crystal, symmetry, case, method, remark, total magnetic moment per atom [μB/atom]
Mn2OsSi, "Pmmm, no. 47", (100) plane strained biaxially by +2.4%, PBEsol+SOC, doubtful, 0.50
VCl2, C2/m, +3% shear strain between [010] and [001], r2SCAN+D3(BJ)-ATM, -, 0.00
ClSeV, "C2/m, no. 12", fixed VSCl cell, TM, -, 0.14
F6ScV, "Fm-3m, no. 225", -, OFR2, -, 0.25